Computed values

At the r2SCAN + spin-orbit coupling level, F₆Li₂MgTl₂ (R3̄m) shows a magnitude of the valence-band spin splitting of 0.00 meV, a valence-band spin-splitting constant of 0.00 eV Å, a spin-splitting energy ΔE (CB) of 0.00 meV and a spin-splitting coefficient αCB of 0.00 eV Å.
At the r²SCAN level, KInP2S7 (C2) shows a Pugh's ratio B/G of 2.26, a longitudinal acoustic velocity of 3.41 km/s, a transverse speed of sound of 1.80 km/s, a mean sound speed of 2.01 km/s, a Debye temperature of 203 K and an amorphous limit of the lattice thermal conductivity of 0.45 W/(m·K).